DFT results

Ta occupying Ti sites at the (113) twin plane in C54 TiSi2, 1.4 nm⁻² solute, setting a < b < c | r2SCAN (remark: not checked against measurements; the solute's site lies off the boundary plane) | segregation energy relative to the equivalent site in bulk TiSi2 (negative if bound), most stable site: 0.13 eV